Computed values

| formula | space group | method | remark | formation energy from the elements [eV per atom] |
|---|---|---|---|---|
| Hf4S2Se5Te | P3m1, trigonal | DFT (LDA) | doubtful: it includes the strain energy of another functional's geometry | -1.34 |
| LaGa3 | Pmmn | r2SCAN+SOC | - | -0.59 |
| CoCu3Al2 | Cmmm, orthorhombic | SevenNet-0 (machine-learned potential) | - | -0.20 |
| Zr2Ir3Ga2 | R-3m, rhombohedral | optB88-vdW | doubtful: it includes the strain energy of another functional's geometry | -0.71 |
| BeZn3S2Se2 | Pm | DFT-r2SCAN | - | -0.91 |
| Lu2Si2O7 | P21/c, monoclinic | DFT-PBEsol | - | -3.27 |
| Li2GaBO4 | I-4, tetragonal | DFT-PBEsol | - | -2.24 |
| LaNiAl3 | I-4m2, tetragonal | DFT-PBEsol | - | -0.41 |
| Cs3Au2I | P4/mmm, tetragonal | DFT-HSE06 | doubtful: it includes the strain energy of another functional's geometry | -0.74 |
| Rb2PdCdHgCl8 | Cm, monoclinic | WC | - | -1.26 |
| Ta2WVC2 | Pm, monoclinic | DFT-PBEsol | - | -0.50 |
| ZrNbAl4 | F-43m | DFT-r2SCAN | - | -0.48 |
| RbCdYBrCl5 | P1 | DFT-PBEsol | - | -1.87 |
| LuOsSi3 | I4mm, tetragonal | MACE-MPA-0 (machine-learned potential) | - | -0.53 |
| GaAl4N5 | Imm2, orthorhombic | PET-OMat-S+D3(BJ) (machine-learned potential) | - | -1.35 |
| Ir3Li | P4/mmm, tetragonal | SevenNet-l3i5 (machine-learned potential) | - | 0.02 |
| ScNbO4 | I41/a | SevenNet-l3i5 (machine-learned potential) | - | -2.96 |
| Al2Si2S5O | Cm | DFT-HSE06 | - | -1.12 |
| YFCl2 | P63/mmc, hexagonal | r2SCAN+D3(BJ) | - | -3.29 |
| GaB4As5 | Cm, monoclinic | r2SCAN+SOC | doubtful: it includes the strain energy of another functional's geometry | -0.07 |
| V4SnB2Se | P-6m2, hexagonal | DFT-r2SCAN | - | -0.46 |
| BiTeS | C2/m, monoclinic | DFT (LDA) | - | -0.27 |
| InGa4Al3As8 | R3m, rhombohedral | r2SCAN+rVV10 | doubtful: it includes the strain energy of another functional's geometry | -0.48 |
| InGaSSe | P63mc | r2SCAN+D3(BJ)-ATM | - | -0.68 |
| LiTlBr2 | Cmcm, orthorhombic | DFT-r2SCAN | - | -1.44 |
| K2Mg2PSb | P4mm, tetragonal | DFT-r2SCAN | - | -0.74 |
| Li2AgSbS4 | I-42m, tetragonal | DFT-r2SCAN | - | -0.75 |
| MgScCuZn | F-43m | DFT-HSE06 | - | -0.26 |
| Na2BaSrP2 | P-4m2, tetragonal | DFT-HSE06 | - | -0.87 |
| Ta2Nb3VN6 | P-6m2, hexagonal | LAK | - | -1.11 |
| Rb2V2Br5Cl | Amm2 | PET-OMat-S (machine-learned potential) | not the ground state | -1.40 |
| HfTiS4 | C2/c, monoclinic | r2SCAN+rVV10 | - | -1.73 |